Hf3Mg5(110) surface [P4/mmm], 11.0 Å thin film | PET-OMat-S (machine-learned potential) | specific surface energy 1.10 J/m²
pyrite-type GeN2 [Pa-3], (001) surface, 7.0 Å film | HISS (remark: doubtful: it includes the strain energy of another functional's geometry) | specific surface energy 2.05 J/m²
GaAl2P3 [C2221], (110) surface, 10.4 Å film | PBEsol | specific surface energy 1.55 J/m²
CoNi2Pd(11-20) surface [P-6m2], 6.4 Å thin film | SevenNet-0 (machine-learned potential) | specific surface energy 1.72 J/m²
Ag2In3(100) surface [C2/m], 13.5 Å thin film | HSE06 (remark: doubtful: it includes the strain energy of another functional's geometry) | specific surface energy 0.41 J/m²
BaCuSb [P63/mmc], (11-20) surface, 9.1 Å film | N12 (remark: doubtful: it includes the strain energy of another functional's geometry) | specific surface energy 0.58 J/m²
NiAs-type barium oxide(11-20) surface, 7.5 Å thin film | r2SCAN | specific surface energy 0.56 J/m²
GaGe2V5(101) surface [I4/mcm], 8.5 Å thin film | PET-MAD-S 1.6 (machine-learned potential) | specific surface energy 2.23 J/m²
Al5Ti(010) surface [C2/m], 12.8 Å thin film | HSE06 (remark: doubtful: it includes the strain energy of another functional's geometry) | specific surface energy 0.84 J/m²
IrRh(110) surface [Pmmn], 11.0 Å thin film | LDA | specific surface energy 3.01 J/m²
Mg2S4SeZn3(010) surface [Cm], 7.8 Å thin film | PBEsol | specific surface energy 0.53 J/m²
Au3Cu(100) surface [I4/mmm], 4.0 Å thin film | PBEsol | specific surface energy 1.34 J/m²
Rb2VCl3F [Immm], (100) surface, 6.3 Å film | AM05 (remark: not the ground state; doubtful: it includes the strain energy of another functional's geometry) | specific surface energy 0.34 J/m²
AuAl8 [I4/mmm], (001) surface, 6.0 Å film | EAM (force field) | specific surface energy 0.92 J/m²
Mo3Ta4(001) surface [C2/m], 14.1 Å thin film | EAM (force field) | specific surface energy 2.40 J/m²
AgIn5 [Cmmm], (010) surface, 6.5 Å film | HSE06 (remark: doubtful: it includes the strain energy of another functional's geometry) | specific surface energy 0.40 J/m²